At the r2SCAN+rVV10 level, HfO2 in the monoclinic P21/c phase, anion-doped with S on 3.12% of anion sites (Hf32O62S2 supercell, zero stress) shows an effective coordination number (ECN) of Hf of 6.7, a mean bond length of hafnium atoms of 2.136 angstrom, an effective coordination number (ECN) of O of 3.4, a mean bond length of oxygen atoms of 2.133 angstrom, an effective coordination number (ECN) of S of 3.5 and a mean bond length of sulfur atoms of 2.496 angstrom.